Computed values

compound	system	theory	remark	result
short-circuited TiN(111)/wz-Al0.67Sc0.33N(0001)/TiN(111) heterostructure with each electrode terminated by its Ti plane	8 cation planes thick, ordered alloy with zigzag chains of the rarer cation, rock-salt TiN strained to fit the film, single domain, with Si in place of all the outermost cations at its top interface, at the bottom electrode	PBEsol on r²SCAN+rVV10 geometries	the same calculation in r2SCAN+rVV10 missed its lab check; the electrode is strained by up to 5.6%; an interface reacted; carriers spilled into the film in r2SCAN+rVV10, so barriers and fields reflect a pinned band edge, not the interface; includes any change in the interface's bonding	n-type Schottky barrier for P away from the electrode relative to P toward it -1.14 eV
PbZr0.5Ti0.5O3(001) thin-film capacitor (polar tetragonal P4mm phase) with Ni-terminated NiAl(001) electrodes at zero bias (short circuit)	17 cation planes thick, ending in PbO, ordered alloy, CsCl-type NiAl strained to fit the film, abrupt single-domain model	r²SCAN+rVV10	this method missed its lab check; includes any change in the interface's bonding	n-type Schottky barrier for P away from the electrode relative to P toward it 0.72 eV; effective screening length of the electrodes 0.041 angstrom